one excess Ti atom in hydrogenated a-SiN at 20 at.% H, charge state +4, averaged over the lowest-energy site in each cell | r2SCAN (remark: this method missed its lab check; the glass is a bond-switching model) | first-neighbour distance of the Ti atom 1.86 Å
carborundum in F-43m, Ti_Si substitutional defect in the Si core of a pure-edge Lomer dislocation, Burgers vector 1/2⟨110⟩, line along ⟨110⟩, glide plane (001), core structure: 5/7 ring, one defect per 12.3 Å of line | r2SCAN (remark: the crystal between the cell's cores is strongly sheared) | Ti nearest-neighbour distance at the dislocation core (q = 0) 2.02 Å | Löwdin atomic charge of Ti at the dislocation core (defect charge state 0) 1.19 e | distance from the dislocation core center to the most stable site, q = 0 1.9 Å | excess Voronoi volume of its most stable site in the clean dislocation core, for charge state 0 14.5 %
AlN in P63mc, Ti on Al's site at the threading mixed (a+c) dislocation, Burgers vector 1/3⟨11-23⟩, line along [0001], glide plane (1-100), lowest core structure found, one defect per 10.0 Å of line | r2SCAN | d_NN(Ti), bulk, q = +1 1.91 Å | Lowdin charge of Ti, bulk defect in charge state +1 1.33 e
Si in Fd-3m, interstitial Ti at the 90° Shockley partial, Burgers vector 1/6⟨112⟩, line along ⟨110⟩, glide plane (111), core structure: glide set, with the single-period reconstruction, one defect per 15.4 Å of line | r2SCAN | Ti nearest-neighbour distance at the dislocation core (q = +1) 2.52 Å | Löwdin atomic charge of Ti at the dislocation core (defect charge state +1) 0.62 e | Hirshfeld-projected atomic moment of titanium at the dislocation core for defect charge +1 1.60 Bohr magnetons | distance from the dislocation core center to the most stable site, q = +1 3.1 Å | excess Voronoi volume of its most stable site in the clean dislocation core, for charge state +1 0.9 %